* tetragonal Mn2Co2RhSb (P4mm): r2SCAN enthalpy of formation -0.28 eV/atom
* triclinic Li10Fe9O19 (P-1): r²SCAN+U enthalpy of formation -1.89 eV/atom
* YCuPdO4 (C2/c): PBE enthalpy of formation -1.64 eV/atom
* trigonal Li9Sn2Si (P3m1): r2SCAN enthalpy of formation -0.35 eV/atom
* rhombohedral CdC6I2 (R-3m): r²SCAN+rVV10 enthalpy of formation -0.23 eV/atom
* orthorhombic NaSbSe2 (Fdd2): r2SCAN enthalpy of formation -0.75 eV/atom
* monoclinic NiFe4O8 (C2/m): r²SCAN+U enthalpy of formation -1.36 eV/atom
* NaLa2NiO6 (R-3): r²SCAN+U enthalpy of formation -2.38 eV/atom
* Cs2CrI3Br (Pmn21): r²SCAN+U enthalpy of formation -1.34 eV/atom
* monoclinic Fe2Se3 (Cc): r2SCAN enthalpy of formation -0.31 eV/atom
* CuAlTe2 (I-42d): r2SCAN enthalpy of formation -0.42 eV/atom
* BaCo2F6 (Fm-3m): r²SCAN+U enthalpy of formation -2.95 eV/atom
* triclinic CaCdSi2O4(OH)4 (P1): r2SCAN enthalpy of formation -2.13 eV/atom
* orthorhombic CuAlPN3 (C222_1): HSEsol enthalpy of formation -0.80 eV/atom
* monoclinic CsSnICl2 (Cm): HSE06 enthalpy of formation -1.35 eV/atom
* orthorhombic Ho3NiGe2 (Pnma): r2SCAN enthalpy of formation -0.90 eV/atom